First-principles data

With r²SCAN, we obtain for the B2 FeRh (210) surface a surface energy of 2.38 J/m².

With r²SCAN+rVV10, we obtain for the (03-32) surface of TlInTeO6 (space group P321) a surface energy of 1.41 J/m².